Calculations on the dissociation of adsorbed (CH₃)₃CNH₂ into adsorbed CH₃C(CH₂)(CH₃)NH₂ and H on Ru(0001) with 1.9 preadsorbed Cp ligands per nm² (slab area 1.59 × 10⁻¹⁴ cm² per cell) with RPBE//rev-vdW-DF2 (remark: the reactant is unbound in this method, so this means little) yield a forward activation barrier from the adsorbed reactant of 0.98 eV.
Calculations on CHNH(ads) → HCN(ads) + H(ads) on Al-terminated Ni₂Al₃(101̄1) with rev-vdW-DF2 (remark: this method missed its lab check) yield a forward activation barrier from the adsorbed reactant of 1.84 eV.
Calculations on the ligand dissociation step CpAl(CH₃CH(CH₂)CH₃) → Al(CH₃CH(CH₂)CH₃) + Cp on RuAl(110) (Al/Ru-terminated, all species adsorbed) with optB88-vdW//rev-vdW-DF2 (remark: the same calculation in rev-vdW-DF2 missed its lab check; an adsorbate's ring lies on the surface, and has nearly left its metal) yield a forward activation barrier from the adsorbed reactant of 0.10 eV.
With r2SCAN+rVV10//rev-vdW-DF2, we obtain for HCOOH(ads) → COOH(ads) + H(ads) on the Rh(100) surface (remark: the same calculation in rev-vdW-DF2 missed its lab check) a forward activation barrier from the adsorbed reactant of 0.07 eV and a TS energy vs. gas-phase reactant of -0.90 eV.
Calculations on the reaction CH3OH* → CH2OH* + H* on Mo(321) precovered with 1.8 acac per nm² (1.67 nm² cell, acac: acetylacetonate) with rev-vdW-DF2 (remark: this method missed its lab check on clean surfaces' barriers; the layer has a lower arrangement that the search missed) yield a forward activation barrier from the adsorbed reactant of 0.74 eV and a reverse barrier height, E_b,rev, from products at infinite separation on the surface of 1.40 eV.
Calculations on the reaction Ir(hfac)(CO)2* → Ir(hfac)(CO)* + CO* on Ir(111) precovered with 6.2 CH3 per nm² (1.61 nm² cell, hfac: hexafluoroacetylacetonate) with rev-vdW-DF2 (remark: this method missed its lab check on clean surfaces' barriers) yield a forward activation barrier from the adsorbed reactant of 0.28 eV, a TS energy vs. gas-phase reactant of -1.49 eV and a coverage-induced shift of the transition-state energy from its clean-surface value, both relative to the gas phase of 1.04 eV.
Calculations on the reaction NiCp(NO)* → Ni(Cp)* + NO* on Ni/Si-terminated NiSi(111) precovered with 4.3 I per nm² (slab area 1.16 × 10⁻¹⁴ cm² per cell) with RPBE//rev-vdW-DF2 (remark: the layer rearranges into a higher form than its reference, and a lower one may exist; a lower path, on which other bonds change too, may exist) yield a forward activation barrier from the adsorbed reactant of 0.55 eV, a TS energy vs. gas-phase reactant of 0.59 eV and a coverage-induced shift of the transition-state energy from its clean-surface value, both relative to the gas phase of 1.60 eV.
With optB88-vdW//rev-vdW-DF2, we obtain for the reaction AlHI* → AlI* + H* on Al-terminated NiAl(100) (remark: the same calculation in rev-vdW-DF2 missed its lab check) a forward activation barrier from the adsorbed reactant of 0.35 eV.